Calculated properties

1. clean RuAl(110) surface, ordered monolayer of the phosphonic acid C11H25O4P (R-PO(OH)2 → RPO3H* + ½ H2, R = 11-hydroxyundecyl): optB88-vdW on rev-vdW-DF2 geometries (remark: this kind of calculation missed its lab check; r2SCAN+rVV10's magnetism here may be an artefact) coverage Γ with the lowest energy per adsorbed molecule (3.19 or 3.99) 3.19 molecules/nm²
2. bare Al(111), ordered monolayer of the alkyne C6H10 (R-C≡CH → RCC* + ½ H2, R = butyl): r2SCAN+rVV10 on rev-vdW-DF2 geometries (remark: this kind of calculation missed its lab check) molecular areal density of lowest energy per molecule (candidates 3.63, 4.15 and 4.84) 3.63 molecules/nm²
3. clean β-Ga₂O₃(010) slab, ordered monolayer of the amine C12H27N (R-NH2 → RNH2*, R = dodecyl): r2SCAN+rVV10 on rev-vdW-DF2 geometries (remark: this kind of calculation missed its lab check; at one density or more, includes a rearrangement of the surface) molecular areal density of lowest energy per molecule (candidates 1.46, 2.91 and 4.37) 1.46 molecules/nm²
4. bare GaN(10-10), ordered monolayer of the phosphonic acid C11H25O3P (R-PO(OH)2 → RPO3H* + H*, R = undecyl, H* on a surface anion): BEEF-vdW on rev-vdW-DF2 geometries (remark: this kind of calculation missed its lab check; at one density or more, protons moved, so the layer isn't quite the equation's product) molecular areal density of lowest energy per molecule (candidates 2.43, 3.04 and 4.06) 3.04 molecules/nm²